At the r2SCAN ΔSCF on r2SCAN+rVV10 geometries level, a Cl atom (bonded to 2 Hf of the surface) of the adsorbed product of the step ZrCl4 → ZrCl3* + Cl* on pristine (1̄11) facet of m-HfO₂ (adsorption density 0.76 nm⁻²) (remark: its lab check passed, but had no case like this; the product may have lower forms) shows a Cl 2p3/2 BE (vs. E_vac of the adsorbate-free surface, one-point calibration to experiment) of 203.42 eV.

According to PBEsol ΔSCF on r2SCAN+rVV10 geometries, a Cl atom (bonded to 3 Ta of the surface) of reacted AlMe2Cl (split into C2H5Al (on Ta), H (on Ta) and Cl (on Ta)) on clean Ta(110) (adsorption density 0.81 nm⁻²) (remark: its lab check passed, but had no case like this; other products may be lower) has a BE(Cl 2p3/2) relative to the Fermi edge with single-line experimental calibration of 199.79 eV.

According to PBEsol ΔSCF on r2SCAN+rVV10 geometries, a Cl atom (in ClH2Si; bonded to Si) of reacted SiH2Cl2 (split into ClH2Si (on O) and Cl (on Al)) on hydroxylated α-Al₂O₃(11̄02) (4.1 terminal OH/nm², 4.1 bridging OH/nm²) (adsorption density 0.82 nm⁻²) (remark: its lab check passed, but had no case like this; other products may be lower) has a Cl 2p3/2 BE (vs. E_vac of the adsorbate-free surface, one-point calibration to experiment) of 205.87 eV.

At the LAK ΔSCF on r2SCAN geometries level, an added Cl atom (bonded to 3 Ti at 2.46 to 2.60 Å and 2 Zr at 2.49 to 2.53 Å; 1.6 Å into the orthorhombic Hf0.5Zr0.5O2 from the electrode's outer plane that the polarization points towards) at Cl on O's site (1.6 Å into the orthorhombic Hf0.5Zr0.5O2 from the electrode's outer plane that the polarization points towards) in a stack of TiN(111)/Hf₀.₅Zr₀.₅O₂/TiN(111) heterostructure with an orthorhombic Hf₀.₅Zr₀.₅O₂ layer (remark: atoms' shifts narrowly missed their lab check; one small model of the interface; includes a wider rearrangement of the stack; atoms move off their sites; the stack's own moments are left out; the oxide's binding energies are probably too high) shows a Cl 2p3/2 XPS peak position in binding energy (E_F = 0, calibrated to one measured peak) of 201.25 eV.

According to HSE06 ΔSCF on r2SCAN+rVV10 geometries, a Cl atom (bonded to Si) of intact adsorbed SiH2Cl2 on hydroxylated monoclinic ZrO2(-111), with 4.5 bridging OH per nm² (coverage 0.75 per nm²) (remark: its lab check passed, but had no case like this; at best metastable, as a reacted form is lower; a bond of the surface opens) has a Cl 2p3/2 BE (vs. E_vac of the adsorbate-free surface, one-point calibration to experiment) of 202.91 eV.

At the PBEsol ΔSCF on r2SCAN+rVV10 geometries level, a Cl atom (in Cl5Si2; bonded to Si; one of 5 alike) of the adsorbed product of the step O-H* + Si2Cl6 → O-Si(SiCl3)Cl2* + HCl (SiCl3 = trichlorosilyl) on hydroxylated ZnO(101̄0) surface of wurtzite with 3.0 terminal OH, 3.0 bridging OH and 3.0 H₂O molecules per nm² (adsorption density 0.75 nm⁻²) (remark: its lab check passed, but had no case like this; the product may have lower forms) shows a Cl 2p3/2 BE (vs. E_vac of the adsorbate-free surface, one-point calibration to experiment) of 204.85 eV.